DFT results

AlVC2 [P63mc] was studied in PBEsol, where its lattice parameter a equals 3.289 angstrom, its lattice constant c equals 9.819 angstrom, its density ρ equals 3.680 g cm⁻³, its mean nearest-neighbor separation equals 1.900 angstrom and its shortest nearest-neighbor distance equals 1.833 angstrom.
InGaSSe [P3m1] was studied in PBE+D3(BJ), where its lattice parameter a equals 3.811 angstrom and its lattice constant c equals 16.03 angstrom.